Calculations on boron impurity at the CSL Σ9 (114)[1-10] symmetric tilt boundary in fcc iridium (solute coverage of one atom per 1.25 nm²) with GGA-PBEsol (remark: the same calculation in r2SCAN missed its lab check) yield a min E_seg vs. interstitial solute in bulk Ir (E_seg < 0: segregation favored) of -1.90 eV.
Calculations on an O atom (neighbours Zn at 1.96 Å (which has 4 O), In at 2.08 Å (4 O), In at 2.13 Å (5 O), In at 2.46 Å (5 O); 2.51 Å from the defect) at an O vacancy (charge +2; the missing O was bonded to 1 In, 1 Ga and 1 Zn; nearest metals Ga at 2.0 Å, Zn at 2.1 Å, In at 2.3 Å, Ga at 2.6 Å and Ga at 3.3 Å) in reduced-density amorphous InGaZnO4 (ρ = 5.53 g cm⁻³) with r2SCAN with a full core hole (remark: such values missed their lab check; a learned potential made the glass; includes a lasting rearrangement of the glass) yield a chemical shift of the O K absorption edge onset vs. the same atom with the defect absent of -0.46 eV and an O K-edge XAS centroid shift vs. the same atom in the defect-free structure of -0.28 eV.
With r2SCAN+rVV10//rev-vdW-DF2, we obtain for CCHCHCCHC* → CCHCHC* + CHC* on Rh(111) precovered with 4.0 N atoms/nm² (periodic surface cell of 1.01 square nanometres) (remark: the same calculation in rev-vdW-DF2 missed its lab check on clean surfaces' barriers; the slab's lower magnetic state isn't used) a transition-state energy relative to the separately adsorbed products of 1.23 eV and a change in apparent activation energy relative to the clean surface, both measured from the gas phase of 1.18 eV.
Calculations on W adatom on free-standing graphene with a F-passivated six-atom pore (one ring missing), one F on each of the 6 rim atoms with HSE06+rVV10 on r2SCAN+rVV10 geometries (remark: the same calculation in r2SCAN+rVV10 missed its lab check; the highest hop lies on one face, not in the crossing) yield a saddle-point energy for permeation relative to the free atom of 0.14 eV and a ΔETS for passing through the sheet (ref. adatom on pristine sheet) of 0.69 eV.
With r2SCAN + transition-state theory, we obtain for an O vacancy with one H inside, in amorphous InZnO (cation ratio In:Zn = 5:1) (averaged over sites) (remark: a learned potential made the glass; not checked against measurements; in r2SCAN it would probably ionise first at some sites) a log10 rate constant (s⁻¹) at 100 °C for transfer of H from metal to oxygen forming OH, lowest-barrier path, charge state +1 of -0.4, a log10 rate constant (s⁻¹) at 250 °C for transfer of H from metal to oxygen forming OH, lowest-barrier path, charge state +1 of 3.4 and a log10 rate constant (s⁻¹) at 400 °C for transfer of H from metal to oxygen forming OH, lowest-barrier path, charge state +1 of 5.6.
Calculations on interstitial H (charge -1; 4.5 Å into the Si from the interface; nearest its centre are H at 0.0 Å, Si at 1.7 Å and Si at 2.5 Å) in a stack of SiO2/Si(110) with PBEsol on HSE06 geometries (remark: atoms' shifts narrowly missed their lab check; one small model of the interface) yield an initial-state contribution to the defect-induced Si 2p binding-energy shift of an atom 3.0 Å from the defect's center of -0.28 eV, an initial-state contribution to the defect-induced Si 2p binding-energy shift of an atom 4.2 Å from the defect's center of -0.56 eV and a defect-induced initial-state Si 2p binding-energy shift averaged over 5 atoms 4.4 Å from the defect center of -0.28 eV.
With r²SCAN, we obtain for a C-on-Si antisite defect in 4H-carborundum (polytype 4H, total charge Q = 0, local symmetry C_3v) a mean C–C distance (defect C to 4 neighbours) of 1.680 Å and a net spin magnetic moment of 0 μ_B.
With HISS, we obtain for N at an interstitial site in β-gallium sesquioxide (total magnetic moment 1 μB for q = 0 and 0 μB for q = -1, metastable configuration at q = 0) (remark: the carrier changes its orbital on the way; such barriers missed their lab check, and real ones can be far lower) a classical electron-capture energy barrier from the crossing of the configuration-coordinate curves, initial charge 0 of 0.01 eV and a ΔEb for e⁻ capture (Marcus), initial charge state 0 of 0.03 eV.
With HISS, we obtain for the O vacancy next to In substituting for Hf in monoclinic hafnium(IV) oxide (on O bonded to 3 Hf at 2.08 Å on average, magnetization 0 μB per cell at charge +1 and 1 μB per cell at charge 0) (remark: one charge is never the lowest (negative U); such barriers missed their lab check, and real ones can be far lower) a classical electron-capture energy barrier from the crossing of the configuration-coordinate curves, initial charge +1 of 0.09 eV and a ΔEb for e⁻ capture (Marcus), initial charge state +1 of 0.06 eV.
With r2SCAN ΔSCF on r2SCAN+rVV10 geometries, we obtain for a Si atom (in Cl3Si; bonded to 3 Cl, and to O of the surface) of reacted SiHCl3 (split into Cl3Si (on O) and H (on Si)) on dried a-SiO2 with strained, exposed Si atoms and 1.4 free OH groups per nm² (adsorbed at an areal density of 0.69/nm²) (remark: not checked against measurements; one small patch, and a learned potential made the glass; the surface is metastable, as it has a lower form; other products may be lower) a Si 2p3/2 BE relative to that of Si coordinated to H and 3 Cl in SiHCl3 vapor of -0.22 eV, an initial-state part of the Si 2p3/2 shift (relative to Si bonded to H and 3 Cl in gaseous SiHCl3) of 0.38 eV and a final-state (screening) part of the Si 2p3/2 shift (relative to Si bonded to H and 3 Cl in gaseous SiHCl3) of -0.60 eV.
Calculations on gaseous SeH (name: selenium monohydride) with ωB97M-V//ωB97X-D3(BJ) yield a Se 4p component of the MO emptied upon vertical ionization of 100 % and a r.m.s. radius of the orbital that loses an electron on vertical ionisation of 1.4 Å.
Calculations on polar orthorhombic (Pca21) Hf0.5Zr0.5O2 with Mg on 3.12% of the cation sites and compensating vacancies on 1.56% of the O sites (stress-free, one quasi-random Zr16Hf15MgO63 cell) with r2SCAN+rVV10 yield an effective number of nearest neighbors of O of 3.4 and an average bond length lav of O of 2.134 Å.
Calculations on MoO2Cl2 adsorbed on a full inhibitor layer of acetic acid (bound by AcOH + NH2* → C2H3O2* + NH3; 4.3 per nm²) on amorphous Si3N4 with 4.3 NH2 and 4.3 NH per 100 Å² of surface (supercell area 1.16 nm², p_gas = 10 Pa) with transition-state theory on rev-vdW-DF2//r2SCAN+rVV10 (remark: not checked against measurements; one patch of a glass that a learned potential made; the slab has a lower form; with estimated vibrations) yield a log10 θeq of the intact molecule at 400 °C, neglecting reactions of -7.2.
Calculations on a Cl atom (bonded to Si of the surface; one of 2 alike) of reacted Cl2 (split into 2 × Cl (on Si)) on bare NiSi (010) substrate (Pnma axes, b < a, c) (adsorbed at an areal density of 0.89/nm²) with r2SCAN ΔSCF on r2SCAN+rVV10 geometries (remark: its lab check passed, but had no case like this; the thin slab distorts; the surface is metastable, as it has a lower form; other products may be lower) yield an EB(Cl 2p3/2) (EF = 0, calibrated to one experimental line) of 198.61 eV.
With rev-vdW-DF2, we obtain for an ordered monolayer of the alkene C14H28 (Si-H* + R-CH=CH2 → Si-CH2CH2R*, R = dodecyl) on (100)-oriented silicon (2x1 reconstruction, each dimer atom passivated by one hydrogen atom) (grafting density 3.38 molecules/nm², 2 per simulation cell) a number of gauche defects in the chains of 0 per cell, an average number of bonds formed with the substrate of 1 per molecule and an average C(molecule)–Si(surface) bond distance of 1.92 Å.
Calculations on F interstitial in amorphous In-Ga-Zn-O (In:Ga:Zn = 2:3:1) (site where it relaxes to a fluoride ion in the -1 charge state, F coordinated to Ga (2.02 Å) and Zn (2.11 Å), Fermi level at the CBM, relative to ½F2) with r²SCAN (remark: a learned potential made the glass; not checked against measurements; one site in one model) yield a defect formation energy, q = -1 of -3.16 eV.
Calculations on P42/nmc-phase Hf0.5Zr0.5O2 whose cation sites are 12.5% Y and whose O sites are 3.12% vacant, the vacancies compensating the dopant (+2% biaxial strain relative to the polar phase's (111) plane, lowest-energy orientation for this phase, one Hf14Zr14Y4O62 SQS cell) with GGA-PBEsol (remark: not checked against measurements; the tetragonal cell is distorted, and is tetragonal only on average) yield a mean optical dielectric constant of 5.15.
Calculations on P migration by the interstitial mechanism in CuAl2 (space group I4/mcm) (in the fastest direction, along [001]) with r2SCAN+rVV10 + harmonic transition-state theory on rescaled r2SCAN geometries and vibrations (remark: not checked against measurements; most of the impurity would be trapped at vacancies, so a measured diffusivity would be lower) yield a log10 diffusivity (m²/s, T = 100 °C) of -12.8, a log10 diffusivity (m²/s, T = 400 °C) of -10.1, a log10 diffusivity (m²/s, T = 800 °C) of -8.8, an Arrhenius activation energy Ea of diffusion at 400 °C of 0.44 eV and a base-10 logarithm of the Arrhenius prefactor for diffusion in m²/s at 400 °C of -6.7.
Calculations on Cu substituting for Si in WSi2 (tungsten silicide) (space group I4/mmm) with RPBE + defect scattering theory (remark: not checked against measurements; only the initial slope, as a whole at.% may add far less; may not be converged with the cell's size) yield an average residual resistivity per at.% over crystal directions, dilute limit of 59.5 μΩ cm per at.%.
Calculations on the band of the symmetric Mo-O stretch of O bonded to Mo (one mode per cell) at the reacting site after the step Si-H* + MoO2Cl2 → Si-MoO2Cl* + HCl on Si0.5Ge0.5(100)-(2×1) at 1 ML H coverage (one H on each dimer atom) (slab model with a cell area of 1.2 nm²) with rev-vdW-DF2 (remark: one random arrangement of the alloy; the product may have lower forms) yield a mean length of the bonds involved in the stretch of 1.699 Å.
With r2SCAN on r2SCAN+rVV10 geometries, we obtain for the reaction Al-O + H2S → Al-SH + H-O of one molecule with one Al-O bond in Al2O3 (amorphous) (single site chosen for a low-energy TS and product: bond length 1.88 Å, Al under attack bound to 5 O, departing O bound to 3 Al with angles of 94° and 131° to that bond) (remark: barely checked against measurements; a learned potential made the glass; other bonds change too; probably about 0.2 eV too low, to judge by coupled cluster on molecules; the search is unsure in glasses with a metal; the attacked bond doesn't fully break; a higher saddle may lie on the way) a TS energy (relative to the isolated molecule and bare glass) of 1.21 eV and a barrier height from the molecule's lowest-energy configuration adjacent to the bond of 0.31 eV.
Calculations on the insertion reaction WF6 + SiCl2 → W(SiCl2F)F5 in the gas phase with ωB97M-V//ωB97X-D3(BJ) (remark: this method missed its lab check on activation energies) yield an enthalpic barrier at 298 K from infinitely separated reactants along the singlet reaction path of 47.5 kJ/mol.
With rev-vdW-DF2, we obtain for the CH3C(CH)OH adsorbate on Ru(10-11) a Bader charge on the adsorbate (net) of -0.48 e, a ΔΦ_ads at an area of 0.93 nm² per adsorbate of -0.67 eV and a highest harmonic vibrational frequency of the adsorbate of 3345 cm⁻¹.
Calculations on a 3-atom Mo cluster on TiN(111), with a full layer of F in the places of the next N with r2SCAN+rVV10 (remark: an idealized termination; this method missed its lab check; reactions weren't searched for, so a lower one may exist) yield an energy of a surface-bond-breaking form relative to the ground-state intact form of -2.99 eV.